First-principles data

At the WC level, TaNbC (P3m1, No. 156) (remark: doubtful: it includes the strain energy of another functional's geometry) shows a formation enthalpy of -0.61 eV/atom. As measured, bulk Ga2O3 (β, C2/m) has an optical gap of 4.7 eV (single crystal, (100) face, UV transmission). According to DFT-LDA, the monoclinic Ga2O3(100) surface (6.0 Å thick film) has a calculated band gap E_g of 2.26 eV. At the r2SCAN meta-GGA level, a neutral Al vacancy (site 2 of 7) in Al7AsSb6 (R3m) (42-atom cell) (remark: doubtful: the moment doesn't fit the electron count, so bands are partly filled on this k-mesh) shows a total spin magnetic moment of the cell of 1.222 Bohr magnetons and a largest local spin magnetic moment μ_spin of 0.268 Bohr magnetons. According to GGA-PBE, In on the Al site in alpha-CaAlF5 (C2/c, No. 15) (substituted fraction x = 1/4) has an a-axis lattice constant of 8.951 Å, a lattice constant b of 6.512 Å, a cell length c of 7.598 Å, an avg. dopant–NN distance (6 neighbors) of 2.081 Å and a relative change in volume per atom of 5.122 %. According to MS2, K2NaCoF6 (F-43m, No. 216) (remark: doubtful: it includes the strain energy of another functional's geometry) has a mixing enthalpy with respect to Fm-3m K3CoF6 and Fm-3m Na3CoF6 of 173.6 meV per atom. According to PBE+D3(BJ), In3Sb3SeTe2S6 (Cm, No. 8) has a mixing enthalpy with respect to Cm In3Sb3SeTe8 and Cm In3Sb3SeS8 of 18.98 meV per atom. According to DFT-LDA, the 3C-SiC(110) surface (F-43m, No. 216) (film thickness: 4.6 Å, termination: H) has a conduction band minimum below the vacuum level of 2.81 eV. At the SevenNet-l3i5 (machine-learned potential) level, a neutral Ti vacancy defect (site 2 of 3) in Ti3PtSi4 (Pm, No. 6) (pure-element reservoirs, 32-atom supercell) shows a ΔE_f of 2.26 eV. At the PET-MAD-S 1.6 (machine-learned potential) level, TiMoAlC (P-3m1) shows an atomic volume of 13.6 Å3/atom. According to GGA-PBE, the anti-ThCr2Si2-type La2BiO2(100) surface (6.1 Å thick film) has an E_surf of 0.72 J m⁻². At the GGA-PBEsol level, RbTi2CP (P4mm, No. 99) (remark: doubtful) shows a c11 of 130.8 GPa, a c12 of 66.58 GPa, a c13 of 16.03 GPa, a c33 of 58.78 GPa and a c44 of 0.15 GPa. According to GGA-PBEsol, SiGe2N4 (Fd-3m, No. 227) has a calculated density of 5.761 g/cc, an average nearest-neighbor distance of 1.857 Å, an a-axis lattice constant of 8.087 Å, a mean nearest-neighbour (NN) distance of germanium for a coordination number of 4 of 1.992 Å and a mean nearest-neighbour (NN) distance of silicon for a coordination number of 4 of 1.803 Å.